Calculated properties

When InSbSeTe₂ (space group R3m) is calculated with PET-OMat-S (machine-learned potential) (remark: doubtful: it includes the strain energy of another functional's geometry), the total energy minus that of the R3̄m configuration in which 33% of pairs are unlike is -1.362 meV atom⁻¹.